optB88-vdW gives Pt3SnZrSe10 (P3m1, No. 156) (remark: doubtful: it includes the strain energy of another functional's geometry) a ΔEf of -0.56 eV atom⁻¹.
PET-OMat-S (machine-learned potential) predicts that WBiN3 (R3c, No. 161) has a ΔEf of 0.07 eV atom⁻¹.
DFT-PBEsol predicts that AlIn2SbAs2 (Imm2, No. 44) has a ΔEf of -0.18 eV atom⁻¹.
hybrid DFT (HSE06) predicts that GeSi7C2 (Cm, No. 8) (remark: doubtful: it includes the strain energy of another functional's geometry) has a ΔEf of 0.25 eV atom⁻¹.
DFT (r2SCAN) gives SnSSe (I212121, No. 24) a ΔEf of -0.40 eV atom⁻¹.
hybrid DFT (HSE06) gives SnBePAs (I212121, No. 24) (remark: doubtful: it includes the strain energy of another functional's geometry) a ΔEf of -0.27 eV atom⁻¹.
hybrid DFT (HSE06) predicts that Gd3Te2F4 (I4/mmm, No. 139) (remark: doubtful: it includes the strain energy of another functional's geometry) has a ΔEf of -2.95 eV atom⁻¹.
DFT-PBEsol gives NiCo2IrGe4 (Pm, No. 6) a ΔEf of -0.32 eV atom⁻¹.
RPA@r2SCAN gives copper(II) sulphide (P63mc, No. 186) a ΔEf of -0.23 eV atom⁻¹. In experiments on CuS (hexagonal, P63/mmc), the formation enthalpy is -53 kJ/mol.
hybrid DFT (HSE06) gives Cr6Ti3Hf5 (Pm, No. 6) (remark: doubtful: it includes the strain energy of another functional's geometry) a ΔEf of 0.58 eV atom⁻¹.
DFT (r2SCAN) predicts that CaLaSe2 (P4/mmm) has a ΔEf of -2.24 eV atom⁻¹.
rev-vdW-DF2 predicts that Ti2WS4Se2 (P-6m2, No. 187) has a ΔEf of -1.06 eV atom⁻¹.
MACE-MPA-0 (machine-learned potential) predicts that Ag3Pb2BaO6 (C2/m, No. 12) has a ΔEf of -0.97 eV atom⁻¹.
vdW-DF-cx predicts that GaMn2Re (Fm-3m, No. 225) has a ΔEf of -0.05 eV atom⁻¹.
r2SCAN+D3(BJ) gives GeBiTe3 (P-31m) a ΔEf of -0.19 eV atom⁻¹.
N12 gives C2H4N2NiS4 (P21/c, No. 14) (remark: doubtful: it includes the strain energy of another functional's geometry) a ΔEf of -0.13 eV atom⁻¹.